1. HCl on clean Si0.5Ge0.5(100)-p(2×2) with buckled dimers, non-dissociative adsorption, θ = 0.82 nm⁻²: ωB97M-V//r2SCAN+rVV10 (remark: the same calculation in r2SCAN+rVV10 missed its lab check; one random arrangement of the alloy; at best metastable, as a reacted form is lower in r2SCAN+rVV10) adsorption energy (negative if bound) -0.42 eV
2. the reaction BH3* + F* → BH2* + HF* on Ir(111): harmonic transition-state theory on optB88-vdW//rev-vdW-DF2 (remark: the same calculation in rev-vdW-DF2 missed its lab check on barriers) log10 of the forward rate constant in s⁻¹ (200 °C, per site at unit coverages) 8.2, log10 of the forward rate constant in s⁻¹ (300 °C, per site at unit coverages) 9.1, log10 of the forward rate constant in s⁻¹ (400 °C, per site at unit coverages) 9.7, log10 of the backward rate constant in s⁻¹ (300 °C, per site at unit coverages) 8.2
3. gas-phase dissociative ionization e⁻ + SiF2(NEtMe) → SiF2⁺ + NEtMe + 2 e⁻: ωB97M-V//ωB97X-D3(BJ) (remark: not checked against measurements) thermochemical threshold energy at 0 K 12.61 eV
4. three-coordinated Si defect (2 × N, 1 × O neighbors) near the interface of Si(001) with Si4O5N2, 4.1 Å into the amorphous Si4O5N2 from interface 1, total charge 0, reaction: Si-H + HF → Si-F + H2: HSE06 (remark: one path at one site in one model; an end point may not be fully relaxed; more than one step, with one saddle converged; not checked against measurements) energy of the transition state relative to the neutral passivated site alone and HF in the gas 0.96 eV
5. gas-phase dissociative electron attachment e⁻ + RhCp(CO)(py) → RhCp(py)⁻ (rearranged) + CO, py: pyridine: ωB97M-V//ωB97X-D3(BJ) (remark: not checked against measurements) thermochemical threshold energy at 0 K 0.72 eV
6. a-InGaZnO4 cooled at a rate of 3 × 10¹² K/s, O atom (bonded to 1 In and 2 Ga; 2.77 Å from the defect) at interstitial H (charge -1; as a hydroxyl; nearest metals Ga at 2.4 Å, In at 2.7 Å, Ga at 2.7 Å, In at 2.9 Å and Ga at 3.2 Å): LAK on r2SCAN geometries (remark: such values missed their lab check; a learned potential made the glass; it may ionize in a larger cell; metals trap two of the electrons, and in HSE06 such forms are almost never as stable as charge +1) quadrupole coupling C_Q of ¹⁷O 5.66 MHz
7. gaseous SiEt(NMe2), name: (dimethylamido)(ethyl)silicon: PBE0-D3(BJ)//ωB97X-D3(BJ) (remark: not checked against measurements; more diffuse functions might bind the anion more; the ion is at best metastable) adiabatic electron affinity 0.02 eV, anion vertical detachment energy 0.35 eV
8. gas-phase abstraction pathway from NbCl5 + SiCl3 to NbCl4 + SiCl4: collision theory for hard spheres 5 Å across (remark: not checked against measurements; no saddle was found, and the real rate may be far lower) log10 of an upper bound on the rate constant in cm³ molecule⁻¹ s⁻¹ (100 °C, high-pressure limit) -9.6, log10 of an upper bound on the rate constant in cm³ molecule⁻¹ s⁻¹ (200 °C, high-pressure limit) -9.6, log10 of an upper bound on the rate constant in cm³ molecule⁻¹ s⁻¹ (300 °C, high-pressure limit) -9.5, log10 of an upper bound on the rate constant in cm³ molecule⁻¹ s⁻¹ (400 °C, high-pressure limit) -9.5
9. the gas-phase dissociation PCl⁻ → P + Cl⁻: ωB97M-V//ωB97X-D3(BJ) (remark: not checked against measurements) dissociation energy at 0 K 1.03 eV
10. the gas-phase dissociative ionization e⁻ + HCOCl → HCO⁺ + Cl + 2 e⁻: PBE0-D3(BJ)//ωB97X-D3(BJ) (remark: not checked against measurements) thermochemical threshold energy at 0 K 11.99 eV
11. 4H-silicon carbide, substitutional Mg impurity at the Si site complexed with a substitutional N impurity at the C site, 4H polytype, charge -1, Cs symmetry, local vibrational mode: the highest of 2, in a phonon gap: PBEsol at r2SCAN's lattice (remark: its lab check passed, but had no case like this) harmonic wavenumber 713 cm-1
12. monoclinic HfO2 (P21/c) alloyed with Al and Nb at 3.12% and 3.12% of the metal sites, respectively, unstressed, disorder represented by a single Hf30AlNbO64 quasirandom cell: r2SCAN+rVV10 effective coordination number of Al 5.6, mean bond length of Al 1.962 Å, effective coordination number of Hf 6.7, mean bond length of Hf 2.123 Å, effective coordination number of Nb 6.4, mean bond length of Nb 2.036 Å